According to r2SCAN+rVV10//rev-vdW-DF2, CH3N(CH2)NH2* dissociation to CH3N(CH)NH2* + H* at the (110) surface of tungsten (remark: the same calculation in rev-vdW-DF2 missed its lab check) has an energy barrier for the surface reaction from the adsorbed initial state of 0.46 eV.
At the r2SCAN+rVV10//rev-vdW-DF2 level, the cleavage of surface-bound TiI into adsorbed Ti and I atoms on the Al-terminated (110) facet of γ-TiAl (remark: the same calculation in rev-vdW-DF2 missed its lab check; the energy of spin polarization is rev-vdW-DF2's; the slab's lower magnetic state isn't used) shows an energy barrier for the surface reaction from the adsorbed initial state of 0.99 eV.
According to r2SCAN+rVV10//rev-vdW-DF2, the elementary step Al(N(CH3)2)2(Me-amd)* → Al(N(CH3)2)2* + Me-amd* on the mixed Al/Ir termination of IrAl(110) (Me-amd: N,N'-dimethylacetamidinate) (remark: the same calculation in rev-vdW-DF2 missed its lab check) has an energy barrier for the surface reaction from the adsorbed initial state of 0.46 eV and a transition-state energy relative to the gas-phase reactant of -2.67 eV.
At the RPBE//rev-vdW-DF2 level, the reaction Ru(tmm)(CO)3* → Ru(CO)3* + tmm* on Ru(0001) precovered with 3.8 NH per nm² (1.59 nm² cell, tmm: trimethylenemethane) (remark: an adsorbed state may be short-lived; the barrier may be too high, as the path starts above the reactants' lowest state; DFT didn't follow the whole path) shows an energy barrier for the surface reaction from the adsorbed initial state of 0.83 eV.
At the optB88-vdW//rev-vdW-DF2 level, the surface reaction CH2CH_ads → CH2_ads + CH_ads over Ni(111) (remark: the same calculation in rev-vdW-DF2 missed its lab check) shows an energy barrier for the surface reaction from the adsorbed initial state of 0.84 eV.
At the r2SCAN+rVV10//rev-vdW-DF2 level, ring opening of adsorbed cyclo[CCCHCHCH] to adsorbed CCHCHCHC on the mixed Al/Ni-terminated NiAl(110) surface (remark: the same calculation in rev-vdW-DF2 missed its lab check) shows an energy barrier for the surface reaction from the adsorbed initial state of 0.76 eV.
At the optB88-vdW//rev-vdW-DF2 level, the reaction CHC* → CH* + C* on N-terminated ε-TaN(10-11) (remark: the same calculation in rev-vdW-DF2 missed its lab check) shows an energy barrier for the surface reaction from the adsorbed initial state of 2.35 eV.
At the RPBE//rev-vdW-DF2 level, Hf(NH2)Cl4(ads) → HfCl4(ads) + NH2(ads) on mixed-terminated (Hf/N) HfN(100) (remark: the program warned about an electronic state) shows an energy barrier for the surface reaction from the adsorbed initial state of 1.13 eV.
According to RPBE//rev-vdW-DF2, the reaction CH3CH* → CH2CH* + H* on Sc/Si-terminated ScSi(010) (axes c < a < b) has an energy barrier for the surface reaction from the adsorbed initial state of 0.47 eV.
According to r2SCAN+rVV10//rev-vdW-DF2, C2* → 2 C* on the Al/Co-terminated CoAl(110) surface (remark: the same calculation in rev-vdW-DF2 missed its lab check; the program warned about an electronic state; the saddle has no imaginary mode on a rigid slab; the surface itself rearranges; the slab's lower magnetic state isn't used) has an energy barrier for the surface reaction from the adsorbed initial state of 1.17 eV.
At the r2SCAN+rVV10//rev-vdW-DF2 level, the reaction Ti(N(CH3)2)2(NH3)(Cp)* → Ti(N(CH3)2)2(Cp)* + NH3* on N/Ti-terminated TiN(100) (remark: the same calculation in rev-vdW-DF2 missed its lab check) shows an energy barrier for the surface reaction from the adsorbed initial state of 0.05 eV.
At the r2SCAN+rVV10//rev-vdW-DF2 level, cleavage of hydrogen from surface-bound CH2C, with CHC and H both staying adsorbed, on θ-CuAl2(001) terminated by aluminum (remark: the same calculation in rev-vdW-DF2 missed its lab check) shows an energy barrier for the surface reaction from the adsorbed initial state of 1.61 eV.
According to rev-vdW-DF2, the reaction Si2H6* → 2 SiH3* on Si-terminated CoSi2(111) precovered with 16.1 Si per nm² (slab area 1.12 × 10⁻¹⁴ cm² per cell) (remark: this method missed its lab check on clean surfaces' barriers) has an energy barrier for the surface reaction from the adsorbed initial state of 1.03 eV, a reverse E_a relative to isolated adsorbed products of 2.21 eV, a transition-state energy relative to the gas-phase reactant of 0.68 eV and a ΔΔE_TS (covered − clean, each vs. gas phase) of 0.28 eV.
According to rev-vdW-DF2, the elementary step Al(C2H5)3F* + * → Al(C2H5)3* + F* on Al3Ti(110) with Al termination (remark: this method missed its lab check; only an estimate, as no saddle converged; a reactant or product has no intact minimum) has an energy barrier for the surface reaction from the adsorbed initial state of 0.79 eV.
At the r2SCAN+rVV10//rev-vdW-DF2 level, the surface reaction CHCHC(O)CHCHCCH_ads → CHCHC(O)CHCHC_ads + CH_ads over Mo(110) (remark: the same calculation in rev-vdW-DF2 missed its lab check) shows an energy barrier for the surface reaction from the adsorbed initial state of 0.70 eV.
According to optB88-vdW//rev-vdW-DF2, the dissociation of adsorbed CH2NH into adsorbed CH2 and NH on the Si-terminated NiSi2(111) surface (remark: the same calculation in rev-vdW-DF2 missed its lab check) has an energy barrier for the surface reaction from the adsorbed initial state of 1.53 eV and a transition-state energy relative to the gas-phase reactant of 0.09 eV.